DFT results

When a surface Ga atom (bonded to 5 O, and to O of the adsorbate; 1.8 Å below the adsorbate-free surface's top heavy atom) beside intact adsorbed HCOOH on hydroxylated β-Ga2O3(010) (5.8 terminal OH/nm², 5.8 bridging OH/nm²) (areal coverage of 0.73 per square nanometer) is calculated with HSE06 ΔSCF on r2SCAN+rVV10 geometries (remark: its lab check passed, but had no case like this; partly dissociated, with a bond stretched by over 18%; its calibration, in a metal, may not carry over; at best metastable, as a reacted form is lower), the Ga 2p3/2 binding energy (referenced to the vacuum level of the adsorbate-free surface, calibrated to one measured line) is 1122.86 eV. When an ordered monolayer of the carboxylic acid C7H5F9O2 (R-COOH → RCOO* + ½ H2, R = 1H,1H,2H,2H-perfluorohexyl) on clean Ru(0001) single-crystal surface (packing density 2.65 molecules/nm², 1 per supercell) is calculated with rev-vdW-DF2, the number of gauche defects in the chains is 0 per cell, the number of adsorbate–surface bonds averaged over the molecules is 2 per molecule and the average adsorbate–substrate bond length d(O–Ru) is 2.09 Å. When a defect pair of Ca at the Ga position and B at the Ga position in GaN (charge 0, spin 1/2, about Cs symmetry, nucleus: B with 3 N at 1.45 to 1.54 Å, part of the defect, 2.9 Å from the atom with the most spin) is calculated with r2SCAN on HSE06 geometries, the boron-11 quadrupole coupling constant (QCC) is 3.34 MHz and the net unpaired spin inside the atomic Voronoi polyhedron is -0.003 electrons. We ran HSE06 on r2SCAN geometries on an O atom (bonded to 2 In and 1 Ga; 3.42 Å from the defect) at interstitial H (charge +1; as a hydroxyl; nearest metals Zn at 2.6 Å, In at 2.6 Å, In at 2.7 Å, Zn at 2.9 Å and Ga at 3.2 Å) in amorphous InGaZnO4 (cooled at 270 K/ps) (remark: such values missed their lab check; a learned potential made the glass; includes a lasting rearrangement of the glass) and found that its ¹⁷O QCC (C_Q) is 5.81 MHz. We ran harmonic transition-state theory on rev-vdW-DF2 on the reaction Al(EtCp)I* → Al(EtCp)* + I* on Al/Ir-terminated IrAl(110) (remark: this method missed its lab check on barriers; an adsorbate's ring lies on the surface, and has nearly left its metal; the barrier may be far too high, as the path may not begin at the reactant's lowest pose; no saddle, as the path falls straight to the products) and found that its log₁₀ of the forward rate constant kf (s⁻¹) at 200 °C is 8.0, its log₁₀ of the forward rate constant kf (s⁻¹) at 300 °C is 9.1 and its log₁₀ of the forward rate constant kf (s⁻¹) at 400 °C is 9.9. We ran ωB97M-V//ωB97X-D3(BJ) on the reactant complex (RC) for the ligand-exchange reaction Hf(CH3)Cl3 + Al(CH3)3 → Hf(CH3)2Cl2 + Al(CH3)2Cl in the gas phase (spin-zero state) (remark: not checked against measurements) and found that its 298 K enthalpy referenced to the isolated reactants is -76.4 kJ mol⁻¹. When a defect pair of a N interstitial defect and Ti at the Si position in 4H-SiC [P63mc] (4H polytype, charge -1, on the Si site with 4 C at 1.88 to 1.89 Å and the C site with 4 Si at 1.88 to 1.90 Å, atom: Ti with 1 N at 1.83 Å and 4 C at 2.03 to 2.10 Å, part of the defect) is calculated with HSE06 ΔSCF on r2SCAN geometries (remark: such values missed their lab check, which had only other elements), the Ti 2p binding energy minus that of titanium substituting for silicon in charge state 0 is -1.40 eV. We ran HSE06 on r2SCAN geometries on V_Ga at the P core of the Lomer edge dislocation in GaP [F-43m] (Burgers vector 1/2⟨110⟩, line along ⟨110⟩, glide plane (001), core structure: 5/7 ring, one defect per 15.4 Å of line) (remark: the same calculation in r2SCAN missed its lab check in Si; may be much too strong, as the cell's other dislocations add to the shear; includes the potential of a charged line, which depends on the cell; the crystal between the cell's cores is strongly sheared) and found that its dislocation binding energy with the Fermi level at the middle of the band gap, positive if attractive, defect charge -2 in the bulk and -1 at the dislocation core is 2.48 eV and its segregation energy to the dislocation for charge state -3, sign chosen so that positive means attraction is 2.22 eV. We ran DD-r2SCAN on interstitial Ni in monoclinic HfO2 [P21/c] (net spin 1 μB at charge +3 and 0 μB at charge +2) (remark: the host also self-traps holes; such values missed their lab check) and found that its vertical PL energy, valence band hole captured by the defect at q = +2 is 0.22 eV and its vertical excitation energy from the VBM to the defect level, initial charge state +3 is 2.02 eV. We ran harmonic transition-state theory on RPBE//rev-vdW-DF2 on the reaction TiCl4* + H* → TiCl3* + HCl* on the Si/Ti-terminated Ti5Si3(0001) surface (remark: the program warned about an electronic state; a much lower path may exist; the path's real top is probably higher; only an estimate, as no saddle converged) and found that its lg(kf/s⁻¹) at 200 °C, site-normalised, unit coverages is -13.1, its lg(kf/s⁻¹) at 300 °C, site-normalised, unit coverages is -8.3, its lg(kf/s⁻¹) at 400 °C, site-normalised, unit coverages is -5.0 and its log10 of the reverse rate coefficient in s⁻¹ per surface site at 300 °C, for unit coverages of the reacting species is 2.2. When an N atom (in C6H18N3Ti; bonded to 2 C and Ti, and to Ge of the surface) of the adsorbed product of the step Ti(NMe2)4 → Ti(NMe2)3* + NMe2* on bare Ge(100) p(2×2) surface with tilted dimers (areal coverage of 0.78 per square nanometer) is calculated with r2SCAN ΔSCF on r2SCAN+rVV10 geometries (remark: its lab check passed, but had no case like this; the product may have lower forms), the N 1s binding energy (referenced to the vacuum level of the adsorbate-free surface, calibrated to one measured line) is 403.88 eV. We ran rev-vdW-DF2 on subsurface interstitial N under the Nb(110) surface (1.6 N atoms/nm², most stable site up to 2.15 Å deep) (remark: this method missed its lab check on pure metals) and found that its nitrogen absorption energy (gas reference: NH3 minus 3/2 H2, negative for exothermic uptake) is -1.48 eV and its energy with respect to surface-adsorbed N is 0.39 eV.